HgZn5Te6 in Pm by Stillinger-Weber (force field) => B0 52 GPa